DFT results

r2SCAN+U gives BiNiO3 (P-1) a G of 66 GPa and a Young's modulus E of 170 GPa.
r2SCAN+DMFT at 600 K with no U on the anions, paramagnetic predicts that CuNiO$_3$ (R-3) (double counting: following, bands: r2scan, kelvin: 600) (remark: with its metals' d counts shifted unequally) has a mass renormalisation factor within DMFT of 1.08 and a DMFT-calculated electronic heat capacity coefficient per f.u. of 8.5 mJ/(mol K²).
r2SCAN predicts that FeRhAl$_2$ (P4/mmm) has a volume of 12.9 Å³ per atom.
r2SCAN predicts that Sc2Ir5AlB2 (P4/mbm) has a formation energy from the elements of -1.00 eV/atom.
r2SCAN predicts that RbCr$_8$O$_{16}$ (P4/n) has a B$_0$ of 153 GPa.
In experiments on MoN (hexagonal), the density is 9.18 g/cm³ (theoretical (full) density). r2SCAN predicts that delta-molybdenum mononitride (P6$_3$mc) has a density ρ of 9.09 g/cm3, a cohesive energy per atom of 5.72 eV/atom and a density of states at the Fermi energy of 0.34 per eV per atom.
r2SCAN+rVV10 predicts that CuSn2O3 (P21/m) has a formation energy from the elements of -1.39 eV/atom.
r2SCAN+U+rVV10 predicts that Fr$_4$MnCl$_6$ (I4/mmm) has a volume of 36.8 Å³ per atom.
r2SCAN+rVV10 predicts that HgZn$_2$O$_3$ (Pc) has a magnetization M of 0.00 Bohr magnetons per atom.
r2SCAN+rVV10 gives YPSe$_3$ (P2$_1$) a density ρ of 4.54 g/cm3, an energy above the lowest-energy combination of other phases of 66 meV/atom and a cohesive energy per atom of 4.29 eV/atom.
r2SCAN predicts that the (111) surface plane of arsenolite (arsenic trioxide) (Fd-3m) has an IP of 7.08 eV.
r2SCAN predicts that V$_2$P (divanadium phosphide) (P-62m) has a magnetization M of 0.00 Bohr magnetons per atom.
HSE06 gives Cu$_2$NOF$_5$ (Cc) a theoretical E$_{gap}$ of 3.03 eV.
r2SCAN+rVV10 predicts that TiRu$_2$P$_3$ (Pnma) (spin-unpolarized) has a density ρ of 6.64 g/cm3, a cohesive energy per atom of 5.66 eV/atom and a density of states at the Fermi energy of 0.296 per eV per atom.
r2SCAN+U predicts that CsFeO$_2$ (I-42d) has a magnetization M of 0.00 Bohr magnetons per atom.
r2SCAN+DMFT at 300 K with a fixed double counting, paramagnetic gives Fe6SnSb (P-6m2) (double counting: fixed, bands: r2scan, kelvin: 300) a DMFT-calculated electronic gap of the paramagnet of 0.0 eV, a maximum single-axis long-lived local moment of the paramagnetic phase from DMFT of 1.79 Bohr magnetons and a maximum DMFT instantaneous local moment √⟨m_z²⟩ of 2.36 Bohr magnetons.